Calculated properties

hydroxylated α-cristobalite SiO$_2$(101) (single silanols, 4.9 OH/nm²), band of the bend of OH bonded to Si (mixed with the Si-O stretch of OH bonded to Si; motion of the slab's own bonds; 4 modes per cell) at the reacting site after the step O-SiMe3* + SiCl4 → O-SiCl3* + SiMe3Cl (earlier: SiMe3(NMe2) binds at O-H and loses NMe2 as HNMe2), 1.6 nm² surface cell | HSE06-D3(BJ) (remark: not checked against measurements; the product may have lower forms) | IR intensity per cell with the field normal to the surface 330 km/mol